Computed values

compound; symmetry; case; method; remark; result
MgZn3Se4; P-43m; Re on Mg's site, an ordered alloy; DD-RSH-CAM; "spin-orbit coupling matters here, and is left out; less sure for a partly filled d or f shell"; "triple donor level (2+/3+) above E_v 0.38 eV; triple donor level (2+/3+) below E_c 2.99 eV; double donor level (+/2+) above E_v 0.94 eV; double donor level (+/2+) below E_c 2.43 eV; donor level (0/+) above E_v 1.61 eV; donor level (0/+) below E_c 1.76 eV"
bare Mo(110) slab; -; "C atom (bonded to 2 H, N and C; one of 6 alike) of intact adsorbed Ta(NtBu)(NEt2)3, areal coverage of 0.65 per square nanometer"; r2SCAN ΔSCF on r2SCAN+rVV10 geometries; its lab check passed, but had no case like this; E_B(C 1s) (E_F = 0, calibrated to one experimental line) 285.47 eV
gaseous AsH(OiPr)2⁻; -; doublet, anion of: diisopropoxyarsine; ωB97X-D3(BJ); -; "Hirshfeld charge q(As) 0.02 e; partial charge (Hirshfeld) of the lone H on central As -0.06 e; least positive Hirshfeld charge on one isopropoxo ligand -0.49 e; most positive Hirshfeld charge on one isopropoxo ligand -0.48 e; As Hirshfeld spin population 0.75; spin population (Hirshfeld) of the terminal hydrogen attached to the central arsenic 0.02"
amorphous indium-gallium oxide (1:1 In:Ga); -; O atom (bonded to 3 In and 1 Ga at 1.94 to 2.34 Å), melt-quench model no. 6, without defects; DFT (r2SCAN); "such values missed their lab check; a learned potential made the glass"; "¹⁷O C_Q -1.71 MHz; EFG asymmetry parameter η 0.42"
adsorbate-free Pt(111) surface; -; ordered monolayer of the carboxylic acid C11H5F17O2 (R-COOH → RCOO* + ½ H2, R = 1H,1H,2H,2H-perfluorodecyl); r2SCAN+rVV10 on rev-vdW-DF2 geometries; this kind of calculation missed its lab check; packing density with the lowest energy per molecule among 2.5, 3 and 3.75 3.00 molecules/nm²
GeSe₂ (amorphous); -; one H2 molecule, at the bottleneck of one simulation cell, centered 2.21 Å from the nearest atom of the unperturbed glass, shortest guest–host contact H···Se 2.72 Å; rev-vdW-DF2 on r2SCAN+rVV10 geometries; "not checked against measurements; a learned potential made the glass"; "permeation energy barrier ΔE_perm (top of the easiest pathway through the glass, with the free gas as zero) 0.37 eV; migration barrier from the lowest-energy site to the highest saddle point on the most favorable path through the glass 0.49 eV"
thermal ALD of NiSi on Ni/Si-terminated NiSi(111) from Ni(dmap)2, then SiCl4, then H2; -; doses: 10 Pa for 2 s then 100 Pa for 10 s then 100 Pa for 10 s, with 5 s purges, dmap: 1-dimethylamino-2-propoxide; a mean-field microkinetic model on RPBE//rev-vdW-DF2 (worse than guessing on published processes); "this model missed its lab check; the precursor already loosens a ligand as it lands; the model has no sink for the precursor's carbon, so any that stays limits growth; saturation is unsure, as dense layers rebuild the surface; no growth of NiSi, with solid SiO2 favoured; that may be false, as this functional puts deposition too far uphill"; "net Ni deposition per ALD cycle at 300 °C 0.14 atoms/nm²; net Si deposition per ALD cycle at 300 °C 0.00 atoms/nm²"
CO₂/fluorinated w-ZnO(101̄0) (11.9 F nm⁻²); -; undissociated, 0.75 molecules/nm²; r2SCAN+rVV10; the surface is metastable, as it has a lower form; "d_min(O_ads···Zn_surf), nonbonded 2.60 angstrom; largest change in carbon-oxygen bond length on adsorption 0.009 angstrom"
c-In₂O₃; -; tungsten–zinc defect pair (W_In–Zn_In), ground-state structure at each charge state q; DFT (r2SCAN); not checked against measurements; "V_rel (q = +2, E_F = VBM) -4.0 Å^3; relaxation volume ΔV_rel of the +2 charge state, Fermi energy at the conduction band edge 6.8 Å^3; minimum dE_f/dε over defect orientations for biaxial tensile strain in the (001) plane, q = +2, E_F at the VBM 10 meV/%; maximum dE_f/dε over defect orientations for biaxial tensile strain in the (001) plane, q = +2, E_F at the VBM 68 meV/%; lowest slope of formation energy vs. tensile strain among defect orientations, uniaxial stress along [110], charge +2, Fermi level at the valence band maximum -13 meV/%; max. dE_f/dε over orientations (uniaxial stress ∥ [110], tensile ε > 0, q = +2, E_F = E_VBM) 31 meV/%"
4H-SiC; P6₃mc, #186; carbon–carbon defect pair (C_Si–C_Si), 4H polytype, charge +1, spin 1/2, on the quasi-cubic site of Si and the quasi-cubic site of Si, about C1 symmetry, nucleus: Si with 4 C at 1.88 to 1.92 Å, 4.29 Å from the atom with the most spin; hybrid DFT (HSE06); the isotropic part lacks core polarization; "Fermi-contact hyperfine coupling a for silicon-29 -19.2 MHz; ²⁹Si anisotropic HFCC A_aniso (A∥ = A_iso + 2A_aniso) -2.74 MHz"
gaseous CrO2(OiPr)2; -; name: diisopropoxodioxochromium; PBE0-D3(BJ)//ωB97X-D3(BJ); "not checked against measurements; the double hybrid and the other functionals disagree; the ion is at best metastable"; adiabatic IE 9.41 eV
hydroxylated α-Al₂O₃(0001) (15.3 bridging OH nm⁻²); -; reaction O-H* + NbF5 → O-NbF4* + HF (first ligand exchange), simulation cell of area 1.37 nm²; r2SCAN+rVV10; charges from the smooth valence density; "effective Bader charge at the TS geometry of the H atom taking part in the reaction 0.69 e; effective Bader charge at the TS geometry of the Nb atom taking part in the reaction 3.05 e; effective Bader charge at the TS geometry of the F atom taking part in the reaction -0.76 e"
a free-standing (001) film of 6 cation layers cut from polar orthorhombic (Pca21) HfO2; -; polar axis c, with 2 HCl taken up on each face per 26 Å² cell, faces named by its polarization as cut; r2SCAN on r2SCAN+rVV10 geometries; "not checked against measurements; the film left that phase as it relaxed, and what it became depends on the search"; "slab energy in excess of the bulk crystal and free HCl at 0 K, divided by the total area of both surfaces -0.106 J m⁻²; energy above the monoclinic bulk (space group P21/c), with HCl referenced to the free molecule at 0 K 32.9 meV per cation"
amorphous oxide with a metal composition of In:Ga:Zn = 3:2:1; -; "Ga atom (bonded to 4 O and 1 H; to 6 O without the defect; 1.77 Å from the defect) at an O vacancy holding one H (charge -1; as H on metal; the missing O was bonded to 1 In, 2 Ga and 1 Zn; nearest metals Ga at 1.8 Å, In at 1.9 Å, Ga at 2.3 Å, Zn at 2.3 Å and Ga at 3.5 Å)"; LAK on r2SCAN geometries; "such values missed their lab check; a learned potential made the glass; metals trap two of the electrons, and in HSE06 such forms are almost never as stable as charge +1; the sign means little, as η is near 1"; ⁷¹Ga QCC (C_Q) -11.5 MHz
Ta; Im3̄m, #229; Ar–vacancy complex, nearest neighbors of Ar: 9 Ta; DFT (r2SCAN); -; "nearest Ar–Ta separation 2.66 angstrom; d(Ar–V_Ta) with the vacancy at the nearest ideal Ta site 0.69 angstrom"
GaP; F4̄3m, #216; Ga knock-on, T = 0 K, N = 144 atoms, CN = 4 (P), PKA direction [0.27 -0.77 1], 48° off the PKA→P bond vector, impact parameter b = 0.9 Å to Ga 3.8 Å ahead; r2SCAN molecular dynamics; "not checked against measurements; from the kinematics of one head-on collision with a free atom"; "lowest H ion impact energy that can deliver the threshold recoil for any residual damage 222 eV; lowest He ion impact energy that can deliver the threshold recoil for any residual damage 60.9 eV; lowest B ion impact energy that can deliver the threshold recoil for any residual damage 26.9 eV; lowest F ion impact energy that can deliver the threshold recoil for any residual damage 18.6 eV; lowest Ar ion impact energy that can deliver the threshold recoil for any residual damage 13.5 eV; lowest As ion impact energy that can deliver the threshold recoil for any residual damage 12.5 eV"
amorphous In-Ga oxide (In:Ga = 2:1); -; "O atom (bonded to 3 In; 3.59 Å from the defect) at an O vacancy (charge 0; the missing O was bonded to 1 In and 2 Ga; nearest metals Ga at 1.5 Å, In at 2.1 Å, Ga at 2.1 Å, In at 3.0 Å and In at 3.5 Å)"; HSE06 on r2SCAN geometries; "such values missed their lab check; a learned potential made the glass"; ¹⁷O C_Q 6.00 MHz
a free-standing (001) film of 6 cation layers cut from α-PbO2-type (Pbcn) SnO2; -; indexed on a 4.7 × 5.7 × 5.2 Å cell, 2×1 cell, with 3 HF taken up on each face per 54 Å² cell; r2SCAN+rVV10; "the same calculation in HSE06 missed its lab check; sensitive to the arrangement of H; the k-mesh can miss a band edge"; IE from the bulk valence band edge (two-face mean) 8.95 eV
monoclinic Ga₂O₃; -; sulfur–vacancy defect pair (S_O–V_Ga), charge 0, spin 1/2, on the Ga site with 4 O at a mean 1.84 Å and the O site with 3 Ga at a mean 1.87 Å, about C1 symmetry, nucleus: Ga with 6 O at 1.92 to 2.13 Å, 3.63 Å from the atom with the most spin; PBEsol on HSE06 geometries; a lower, rearranged state exists; "e²qQ/h for ⁶⁹Ga 17.9 MHz; site spin magnetisation (Voronoi-cell integration) 0.001 electrons"
1st intermediate of Sn-O cleavage by aq. HF₂⁻ (Sn(OH)₃-OSn(OH)₃, cluster model for SnO₂); -; "no further explicit waters, etchant at 1 mol/L, a path on which the metal first binds the new group; at this point: with the bond whole and a new group other than water on the metal"; ωB97M-V/SMD//B3LYP-D4; -; "WBI(Sn–O_leaving) 0.63; IAO partial charge of the central Sn 2.02 e; q_IAO(leaving O) -1.04 e; bond order (Wiberg) of the new Sn–F linkage 0.45"
earliest intermediate in F⁻ cleavage of Ge–O in the GeO model cluster Ge(OH)–OGeOH (aqueous); -; "3 further explicit waters, etchant at 1 mol/L, associative path; at this point: adduct"; ωB97M-V/SMD//B3LYP-D4; -; "WBI(Ge–O_leaving) 0.72; IAO partial charge of the central Ge 0.81 e; q_IAO(leaving O) -0.93 e"
zb-GaN:Mg,Ge with Mg on 25% and Ge on 25% of cation sites; -; cell and ions relaxed to zero stress, single Ga₂₄Mg₁₂Ge₁₂N₄₈ SQS cell; r2SCAN+rVV10; -; "effective coordination number of N 3.8; mean N bond length 1.941 angstrom"
clean anatase-TiO₂(101) slab; -; Al atom (bonded to O and 2 C, and to O of the surface) of intact adsorbed AlMe2(OiPr), areal coverage of 0.86 per square nanometer; HSE06 ΔSCF on r2SCAN+rVV10 geometries; "its lab check passed, but had no case like this; its calibration, in a metal, may not carry over"; Al 2p3/2 core ionization energy (relative to the vacuum level of the surface with no adsorbate, calibrated using one experimental peak) 78.39 eV
vacuum-separated Hf₀.₅Zr₀.₅O₂ (110) slab containing 8 cation layers and constructed from the monoclinic structure (space group P21/c); -; 3 HF adsorbed on each side of the slab per 38 Å² cell, alternating Hf and Zr cation planes; one-shot HSE06 on r2SCAN+rVV10 orbitals and geometries; "this method missed its lab check; sensitive to the arrangement of H; the k-mesh can miss a band edge"; "ionisation energy from the bulk band edge (face with the higher vacuum level) 8.81 eV; bulk-referenced ionization potential on the side with the lower vacuum level 8.69 eV"